{"formula": "O vacancy near the interface of orthorhombic Hf0.5Zr0.5O2(100) on amorphous Al2O3", "case": "o-Hf0.5Zr0.5O2, 5.9 Å from interface 1, 1×Hf + 2×Zr coordination", "xc": "HSE06", "remark": "one site in one model; this method missed its lab check", "isotropic Zr-91 hyperfine coupling constant of the atom with the largest spin density, charge state -1 [MHz]": 36.2}